Relaxed structures from a DFT study of P on In's site in InP (F-43m)

They can include metastable forms, forms that only their symmetry keeps from distorting, and reference structures, such as a clean host or a free molecule. Many lattices were held, and may come from another functional. Learned potentials proposed many of the starting structures, and made any amorphous part.

A supercell with the defect (31 In and 33 P atoms), relaxed in r2SCAN:
64
Lattice="0 0 11.8134 0 11.8135 0 -11.8135 0 0" pbc="T T T"
In -2.923 2.922 0.021
In -11.797 5.897 0.009
In -11.805 11.805 0.003
In -5.897 11.796 0.01
P -5.161 5.162 0.745
P -7.216 4.497 1.409
P -4.498 7.217 1.409
P -10.323 7.414 1.437
P -7.414 10.322 1.437
P -10.297 1.509 1.457
P -4.42 1.451 1.487
P -1.453 4.42 1.487
P -1.509 10.298 1.456
In -8.831 5.97 2.902
In -5.97 8.832 2.903
In -11.811 8.857 2.935
In -8.857 11.81 2.935
In -5.885 2.922 2.984
In -11.789 2.95 2.957
In -2.923 5.886 2.984
In -2.95 11.788 2.957
P -7.392 1.466 4.441
P -1.477 1.477 4.431
P -10.297 4.45 4.397
P -7.38 7.38 4.449
P -1.466 7.392 4.441
P -10.344 10.344 4.412
P -4.451 10.297 4.398
P -4.42 4.42 4.455
In -0.002 0.002 5.905
In -8.857 2.972 5.91
In -2.95 2.95 5.933
In -11.804 5.904 5.914
In -5.897 5.897 5.924
In -8.877 8.877 5.904
In -2.972 8.857 5.91
In -5.904 11.805 5.915
P -10.345 1.494 7.376
P -4.45 1.509 7.423
P -7.414 4.469 7.398
P -1.508 4.451 7.423
P -10.334 7.388 7.386
P -4.47 7.414 7.398
P -7.387 10.335 7.386
P -1.494 10.344 7.376
In -8.877 0.003 8.843
In -0.002 8.877 8.843
In -11.811 2.972 8.863
In -5.971 3.004 8.888
In -8.793 6.029 8.927
In -3.004 5.97 8.888
In -6.029 8.794 8.927
In -2.972 11.81 8.864
P -7.381 1.458 10.34
P -1.465 1.466 10.328
P -10.322 4.469 10.306
P -1.458 7.381 10.34
P -10.334 10.335 10.333
P -4.469 10.322 10.307
P -4.498 4.498 10.503
P -7.223 7.223 10.497
In -8.794 8.793 11.691
In -8.832 3.004 11.75
In -3.003 8.832 11.75

A supercell with the defect (31 In and 33 P atoms), relaxed in HSE06:
64
Lattice="0 0 11.8134 0 11.8135 0 -11.8135 0 0" pbc="T T T"
In -2.924 2.924 0.025
In -11.795 5.896 0.01
In -11.804 11.805 0.003
In -5.896 11.794 0.011
P -5.157 5.157 0.749
P -7.213 4.496 1.41
P -4.497 7.213 1.411
P -10.322 7.413 1.437
P -7.413 10.321 1.438
P -10.296 1.509 1.456
P -4.42 1.451 1.487
P -1.452 4.42 1.486
P -1.509 10.297 1.456
In -8.829 5.972 2.904
In -5.972 8.829 2.906
In -11.812 8.854 2.935
In -8.855 11.811 2.936
In -5.882 2.924 2.983
In -11.788 2.95 2.956
In -2.925 5.882 2.983
In -2.95 11.787 2.957
P -7.389 1.467 4.439
P -1.479 1.478 4.429
P -10.296 4.451 4.397
P -1.468 7.389 4.439
P -10.346 10.345 4.411
P -4.45 10.296 4.398
P -4.421 4.42 4.456
P -7.382 7.381 4.45
In -0.004 0.004 5.902
In -8.855 2.971 5.908
In -2.95 2.951 5.934
In -11.805 5.904 5.914
In -5.897 5.897 5.925
In -8.879 8.879 5.905
In -2.971 8.855 5.91
In -5.904 11.805 5.916
P -10.346 1.497 7.374
P -4.45 1.509 7.424
P -7.413 4.469 7.398
P -1.509 4.451 7.423
P -10.337 7.389 7.383
P -4.47 7.413 7.399
P -7.389 10.337 7.384
P -1.495 10.346 7.375
In -8.878 0.005 8.841
In -0.002 8.879 8.842
In -11.812 2.971 8.866
In -5.972 3.002 8.891
In -8.796 6.03 8.924
In -3.002 5.972 8.891
In -6.03 8.796 8.924
In -2.971 11.81 8.866
P -7.38 1.457 10.34
P -1.467 1.467 10.332
P -10.322 4.469 10.307
P -1.456 7.381 10.339
P -10.336 10.337 10.33
P -4.469 10.321 10.307
P -4.496 4.496 10.507
P -7.229 7.229 10.491
In -8.829 3.002 11.748
In -8.796 8.796 11.69
In -3.002 8.829 11.749

A supercell with the defect (31 In and 33 P atoms), relaxed in PBEsol:
64
Lattice="0 0 11.8134 0 11.8135 0 -11.8135 0 0" pbc="T T T"
In -2.924 2.924 0.018
In -11.799 5.899 0.008
In -11.804 11.805 0.003
In -5.898 11.799 0.008
P -5.167 5.168 0.739
P -7.228 4.494 1.413
P -4.494 7.229 1.413
P -10.324 7.415 1.435
P -7.416 10.324 1.435
P -10.301 1.509 1.456
P -4.422 1.457 1.485
P -1.458 4.423 1.484
P -1.508 10.302 1.456
In -8.837 5.969 2.905
In -5.97 8.837 2.905
In -11.811 8.859 2.935
In -8.859 11.811 2.935
In -5.888 2.924 2.983
In -11.792 2.953 2.954
In -2.924 5.889 2.983
In -2.953 11.79 2.954
P -7.393 1.466 4.442
P -1.48 1.479 4.427
P -10.301 4.45 4.399
P -7.383 7.383 4.449
P -1.466 7.393 4.441
P -10.344 10.345 4.414
P -4.451 10.301 4.399
P -4.421 4.421 4.451
In -0.005 0.006 5.901
In -8.859 2.972 5.911
In -2.952 2.951 5.93
In -11.804 5.903 5.916
In -5.899 5.898 5.921
In -8.878 8.878 5.908
In -2.972 8.858 5.91
In -5.904 11.804 5.916
P -10.345 1.492 7.376
P -4.45 1.507 7.42
P -7.415 4.472 7.397
P -1.508 4.45 7.419
P -10.329 7.384 7.391
P -4.472 7.415 7.397
P -7.383 10.329 7.391
P -1.492 10.344 7.375
In 0.001 8.878 8.842
In -8.878 11.811 8.842
In -11.81 2.972 8.862
In -5.969 3.001 8.884
In -8.785 6.029 8.935
In -3.001 5.969 8.883
In -6.028 8.784 8.936
In -2.972 11.808 8.861
P -7.383 1.457 10.337
P -1.466 1.465 10.327
P -10.324 4.473 10.305
P -1.458 7.384 10.336
P -10.329 10.329 10.337
P -4.472 10.323 10.305
P -4.494 4.494 10.491
P -7.197 7.197 10.523
In -8.784 8.785 11.692
In -8.836 3.001 11.75
In -3.001 8.837 11.751

A supercell with the defect (31 In and 33 P atoms), relaxed in RPBE:
64
Lattice="0 0 11.8134 0 11.8135 0 -11.8135 0 0" pbc="T T T"
In -2.927 2.926 0.005
In -11.798 5.896 0.01
In -11.797 11.799 0.01
In -5.897 11.797 0.011
P -5.158 5.159 0.749
P -7.227 4.508 1.398
P -4.509 7.229 1.399
P -10.324 7.419 1.432
P -7.421 10.324 1.432
P -10.298 1.515 1.455
P -4.423 1.461 1.483
P -1.463 4.425 1.482
P -1.513 10.299 1.455
In -8.859 0.001 2.934
In -8.834 5.974 2.9
In -5.976 8.835 2.901
In 0 8.859 2.934
In -5.9 2.926 2.981
In -11.796 2.956 2.951
In -2.927 5.901 2.981
In -2.954 11.794 2.953
P -7.39 1.46 4.447
P -1.48 1.481 4.426
P -4.423 4.423 4.446
P -10.298 4.451 4.392
P -1.46 7.391 4.447
P -10.345 10.346 4.412
P -4.451 10.297 4.393
P -7.382 7.382 4.451
In -0.006 0.006 5.9
In -8.859 2.972 5.906
In -2.954 2.954 5.926
In -11.797 5.897 5.922
In -5.896 5.896 5.922
In -8.879 8.879 5.907
In -2.973 8.858 5.908
In -5.896 11.797 5.923
P -10.346 1.494 7.374
P -4.451 1.513 7.423
P -7.42 4.474 7.396
P -1.514 4.452 7.422
P -10.323 7.382 7.397
P -4.475 7.419 7.397
P -7.381 10.324 7.397
P -1.494 10.346 7.374
In -8.879 0.001 8.841
In 0 8.879 8.841
In -5.975 3.006 8.885
In -0.001 2.972 8.861
In -8.773 6.036 8.947
In -3.006 5.974 8.886
In -6.036 8.772 8.948
In -2.973 11.811 8.862
P -7.381 1.456 10.339
P -1.461 1.46 10.329
P -10.324 4.474 10.3
P -1.456 7.382 10.338
P -10.324 10.324 10.338
P -4.475 10.323 10.301
P -4.509 4.509 10.492
P -7.168 7.167 10.553
In -8.834 3.006 11.745
In -8.774 8.773 11.684
In -3.006 8.834 11.747
